Calculated properties

According to GGA-PBEsol, MnNiZnCd5 [Amm2] has an average nearest-neighbor distance around Cd (CN = 12) of 2.933 angstrom.